First-principles data

r²SCAN+rVV10 gives the etch step *Al + *NH2 + HF(g) → *Al-F + NH3(g) (HF turning NH2 into NH3) on slab of AlN(0001) with NH3 on one quarter of the topmost Al atoms and NH2 on all the others (1.00 nm² cell) (remark: the polar slab has an unscreened field; the saddle covers only a later part of the step) a transition-state shift in the cell's outward dipole moment, referenced to the surface before the step of -0.02 e Å.
r²SCAN+rVV10 gives the etch step (*Ge)GeBr3 → *GeBr + GeBr2(g) (GeBr2 leaving; once the site has reacted with 2 Br2) on Ge(100)-(2×1), with one Br on each dimer atom (1.28 nm² cell) (remark: includes the strain of a crowded layer; may include the relief of strain in an etched pit; other bonds change too) a shift in the out-of-plane dipole per cell relative to the pre-step surface (positive toward vacuum, after reaction and loss of any volatile product) of 0.11 e Å.